Simulation summary

[VASP (PBEsol with hybrid band edges)] SnSe doped with sodium (10^18.63 cm⁻³) and germanium (10^19.4 cm⁻³) at a growth temperature of 300 °C and an anion share of 1 (remark: an upper limit): log10 of the compensating charge per cm³ = 12
[optB86b-vdW] CsAs4O6I in P6/mmm, #191: volume = 19.8 Å³ per atom
[r²SCAN] InTaN2 in R-3m, #166: net moment = 0.00 μB per atom
[RPBE] SmNiSb2 in P4/nmm, #129, (001) surface: adsorption energy of C by RPBE = 3.79 eV, adsorption energy of O by RPBE = -0.89 eV, adsorption energy of C less that of O by RPBE = 4.67 eV
[HSE06 momentum matrix elements and transition energies] Li–O complex in Al9Ga27N36: radiative electron capture coefficient = 0.263 10⁻¹³ cm³/s
[Quantum ESPRESSO (PBE)] 10 µm of 3C-C, doped to 2e16 cm⁻³ (remark: an upper limit): log10 of the tunnelling current at breakdown = -20 A/cm²
[HSE] CaPtH4 in C2/c: theoretical band gap = 2.72 eV
[r²SCAN] Cs2CuHS2 in P21/m, #11: density = 3.33 g/cm³, energy above competing phases = 24 meV/atom, cohesive energy = 3.15 eV/atom
[r²SCAN+rVV10] Tl2PdCl3F in Amm2, #38: density-of-states mass of the electrons = 1.33 mₑ, electron mass in the lightest direction = 0.52 mₑ, electron mass in the heaviest direction = 4.65 mₑ, electrons' distance to the next band at their edge = 2.51 eV, density-of-states mass of the holes = 0.61 mₑ, hole mass in the lightest direction = 0.61 mₑ
[r²SCAN] CaMg2Al6O12 in P-6, #174: volume = 8.8 Å³ per atom
[r²SCAN+D4] titanium dioxide in P4/nmm, #129: density = 4.23 g/cm³, energy above competing phases = 296 meV/atom [experiment: TiO2 (rutile, P42/mnm): density 4.26 g/cm³ (white pigment)]
[r²SCAN] Pd2CuAg7 in Pm, #6: shear modulus = 34 GPa, Young's modulus = 92 GPa
[VASP (PBEsol)] SnSe grown at 700 °C (anion share 1) with Ag at a doping level of 10^19.1 cm⁻³: log10 of the holes per cm³ = 20.49, log10 of the compensating charge per cm³ = 16.19, supersaturation = -0.235 eV
[GGA-PBE] LiBaPtGe in P21/m, #11: density = 6.82 g/cm³, energy above competing phases = 105 meV/atom, cohesive energy = 3.80 eV/atom, states at Fermi level = 0.48 per eV per atom
[r²SCAN] Li6CaCeN4 in P2/m, #10: density = 3.79 g/cm³, energy above competing phases = 43 meV/atom, cohesive energy = 3.66 eV/atom
[r²SCAN+rVV10] PbCl2-type barium bromide chloride: volume = 30.8 Å³ per atom